- restructured a-Ta2O5 with OH groups after adsorption of 6.3 HF molecules per nm², reaction HF(g) → HF(surface, split or whole), 1.27 nm² cell: RPBE//r2SCAN+rVV10 (remark: not checked against measurements; a rebuilt layer, which a real surface needn't reach; one patch of a glass that a learned potential made) mean reaction energy (from zero up to this coverage) -0.81 eV, mean reaction energy (from 4.7 per nm² up to this coverage) -0.72 eV
- N adsorbed on clean Ir(111), coverage 1.3 nm⁻², reaction N(g) → N(surface), 0.76 nm² cell: RPBE//r2SCAN+rVV10 (remark: r2SCAN+rVV10 missed its lab check) mean reaction energy (from zero up to this coverage) -4.90 eV